Computed values

SCAN run on rock-salt PbSe, Pb-site Pt, 3.7% Pt substitution finished: cell spin magnetic moment = 1.999 μ_B, largest single-site spin moment (m_max) = 0.799 μ_B
DFT-LDA run on monoclinic ordered Ga₀.₂₅Al₀.₇₅As (space group Cm, #8), Ga-site Ge (site 1 of 2), 1 of 4 replaced (remark: doubtful) finished: cell spin magnetic moment = 0.001 μ_B, largest single-site spin moment (m_max) = 0.000 μ_B
BEEF-vdW run on rhombohedral BiFeO₃ (space group R3c, #161), Fe-site Pd, 1 of 6 replaced finished: cell spin magnetic moment = 3.994 μ_B, largest single-site spin moment (m_max) = 3.708 μ_B
r2SCAN+rVV10 run on orthorhombic CaMg₂MnSe₄ (space group Fmmm, #69), Se-site Bi (next to 1 Ca, 4 Mg and 1 Mn), 1 of 16 replaced finished: cell spin magnetic moment = 1 μ_B, largest single-site spin moment (m_max) = 4.488 μ_B
r2SCAN meta-GGA run on monoclinic Mg₃Zn₃S₄Se₂ (space group Cm, #8), Se-site As (next to 2 Mg and 2 Zn), 1 of 6 replaced finished: cell spin magnetic moment = 1 μ_B, largest single-site spin moment (m_max) = 0.381 μ_B
TM run on monoclinic ordered SrZr₀.₅Ti₀.₅O₃ (space group C2/m, #12), neutral Ti-on-Sr antisite, supercell of 30 atoms finished: cell spin magnetic moment = 2.003 μ_B, largest single-site spin moment (m_max) = 0.879 μ_B
DFT (PBEsol) run on monoclinic NaAgV₂O₄F₄ (space group P2/c, #13), vanadium-site Hf, 1 of 8 replaced finished: cell spin magnetic moment = 1 μ_B, largest single-site spin moment (m_max) = 0.221 μ_B
PBEsol+U run on tetragonal Rb₂MnF₅ (space group P4/mmm, #123), Mn-site Ni, 1 of 4 replaced (remark: doubtful: the moment doesn't fit the electron count, so bands are partly filled on this k-mesh) finished: cell spin magnetic moment = 2.487 μ_B, largest single-site spin moment (m_max) = 3.699 μ_B
r2SCAN+rVV10 run on ZrVO4 (space group P2/c), neutral Zr vacancy, 24-atom cell finished: cell spin magnetic moment = 0.000 μ_B, largest single-site spin moment (m_max) = 0.000 μ_B
HSE06 hybrid DFT run on AcCd2BiO6 (space group R3), Ga substituting for Cd (site 2 of 2), 1 in 6 (remark: doubtful) finished: cell spin magnetic moment = 0.500 μ_B, largest single-site spin moment (m_max) = 0.098 μ_B
DFT (PBEsol) run on tetragonal AgAlGeO₄ (space group I4̄, #82), Al-site Pb, 1 of 5 replaced finished: cell spin magnetic moment = 0.926 μ_B, largest single-site spin moment (m_max) = 0.124 μ_B
DFT (PBEsol) run on tetragonal Fe₉PtNi₂ (space group P4/mmm, #123), Fe-site Ag (next to 8 Fe), 1 of 18 replaced (remark: doubtful: the cells may differ in a second way, such as a distortion that only some of them made, so their differences needn't come from the stated change) finished: cell spin magnetic moment = 45.13 μ_B
PBEsol+SOC run on HfS3 (space group P21/m), V substituting for Hf, 1 in 8 finished: cell spin magnetic moment = 0.999 μ_B, largest single-site spin moment (m_max) = 0.997 μ_B, largest orbital moment magnitude on any atom = 0.013 μ_B
DFT (PBEsol) run on Fe2GaAl (space group Fm-3m), neutral Al vacancy, 32-atom cell (remark: doubtful) finished: cell spin magnetic moment = 12.35 μ_B
r2SCAN meta-GGA run on orthorhombic CsPb₂Cl₅ (space group Immm, #71), neutral Cl-site vacancy (4-fold site), supercell of 32 atoms finished: cell spin magnetic moment = 1 μ_B, largest single-site spin moment (m_max) = 0.165 μ_B
r2SCAN+D3(BJ) run on Ag2Bi2O2SSe (space group P4mm), P substituting for S, 1 in 4 (remark: doubtful) finished: cell spin magnetic moment = 0.996 μ_B
rVV10 run on monoclinic MnGeCl₄ (space group C2/m, #12), neutral Mn-site vacancy, supercell of 36 atoms finished: cell spin magnetic moment = 23 μ_B, largest single-site spin moment (m_max) = 4.422 μ_B
r2SCAN+D3(BJ) run on monoclinic GeS₂O₈ (space group C2/m, #12), O-site F (site 2 of 3), 1 of 24 replaced finished: cell spin magnetic moment = 1 μ_B, largest single-site spin moment (m_max) = 0.271 μ_B
PBEsol+SOC run on alpha-Li₂O, Li-site Sc, 1 of 32 replaced finished: cell spin magnetic moment = 1.998 μ_B, largest single-site spin moment (m_max) = 0.584 μ_B, largest orbital moment magnitude on any atom = 0.002 μ_B
DFT-LDA run on tetragonal Mg₂AgInS₄ (space group I4̄2m, #121), S-site Bi, 5% Bi substitution finished: cell spin magnetic moment = 0.997 μ_B, largest single-site spin moment (m_max) = 0.476 μ_B
DFT (PBEsol) run on SrS₂O₆, S-site Cl in a sheet, 12.5% Cl substitution finished: cell spin magnetic moment = 1 μ_B, largest single-site spin moment (m_max) = 0.133 μ_B
r2SCAN+rVV10 run on CoAl2TeO8 (space group Cmmm), neutral O vacancy (next to 2 Al and 1 Te), 24-atom cell finished: cell spin magnetic moment = 8 μ_B, largest single-site spin moment (m_max) = 3.030 μ_B
DFT (PBEsol) run on 2H-YCuO₂, Cu-site Ni, 1 of 8 replaced finished: cell spin magnetic moment = 1.002 μ_B, largest single-site spin moment (m_max) = 0.870 μ_B
DFT (PBEsol) run on tetragonal ordered Sc₀.₂₅Ga₀.₅Al₀.₂₅N (space group P4̄m2, #115), neutral Sc-site vacancy, supercell of 32 atoms finished: cell spin magnetic moment = 0.983 μ_B, largest single-site spin moment (m_max) = 0.161 μ_B
r2SCAN meta-GGA run on tetragonal Mg₃BN₃ (space group P4/mmm, #123), neutral B-site vacancy, supercell of 56 atoms (remark: doubtful) finished: cell spin magnetic moment = 3 μ_B
r2SCAN meta-GGA run on FePt6Cu (space group Fm-3m), neutral Fe-on-Cu antisite, 32-atom cell (remark: not the ground state; doubtful) finished: cell spin magnetic moment = 22.55 μ_B
DFT-LDA run on monoclinic Zn₂Sn₂NAs₃ (space group C2, #5), As-site Ge (site 1 of 2), 1 of 12 replaced (remark: doubtful: the moment doesn't fit the electron count, so bands are partly filled on this k-mesh) finished: cell spin magnetic moment = 0.859 μ_B, largest single-site spin moment (m_max) = 0.329 μ_B
DFT (PBEsol) run on orthorhombic Mg₃MnO₄ (space group Cmmm, #65), neutral Mn-site vacancy, supercell of 32 atoms finished: cell spin magnetic moment = 4.996 μ_B, largest single-site spin moment (m_max) = 4.096 μ_B
DFT (PBEsol) run on rhombohedral ordered Si₀.₅Ge₀.₅ (space group R3, #146), neutral Ge-site vacancy (site 1 of 4), supercell of 48 atoms (remark: doubtful) finished: cell spin magnetic moment = 0.178 μ_B, largest single-site spin moment (m_max) = 0.014 μ_B
PBEsol+D3 run on rhombohedral LiLuS₂ (space group R3̄m, #166), S-site As, 1 of 14 replaced finished: cell spin magnetic moment = 0.938 μ_B, largest single-site spin moment (m_max) = 0.479 μ_B
r2SCAN meta-GGA run on InNbO4 (space group P2/c), Sr substituting for Nb, 1 in 4 finished: cell spin magnetic moment = 3 μ_B, largest single-site spin moment (m_max) = 0.669 μ_B
HISS run on tetragonal TaFePt₁₄ (space group P4/mmm, #123), neutral interstitial N, supercell of 32 atoms finished: cell spin magnetic moment = 15.93 μ_B, largest single-site spin moment (m_max) = 3.898 μ_B